Simulation summary

fcc Ir [Fm-3m], Cr migration by the vacancy mechanism, path: the lowest for long-range travel, on Ir's site, paired with a vacancy of Ir by DFT (PBEsol) (remark: a rival form or path lies close; this method missed its lab check) -> migration barrier at a hydrostatic volume change of -1.5% 2.630 eV, migration barrier at a hydrostatic volume change of +1.5% 2.412 eV, migration barrier at -2% biaxial strain in the (111) plane in the most favourable orientation 2.625 eV, migration barrier at +2% biaxial strain in the (111) plane in the most favourable orientation 2.158 eV, migration barrier at -1% strain under uniaxial stress along [100] in the most favourable orientation 2.488 eV, migration barrier at +1% strain under uniaxial stress along [100] in the most favourable orientation 2.376 eV